Calculated properties

amorphous InGaZnO4, O atom (bonded to 2 In, 1 Ga and 1 Zn; 2.61 Å from the defect) at an O vacancy holding one H (charge +1; as H on metal; the missing O was bonded to 1 In, 2 Ga and 1 Zn; nearest metals Ga at 1.9 Å, Zn at 2.1 Å, In at 2.3 Å, Ga at 2.5 Å and Ga at 2.9 Å) by r²SCAN (remark: such values missed their lab check; a learned potential made the glass) → C_Q(¹⁷O) 5.62 MHz, EFG asymmetry parameter η 0.57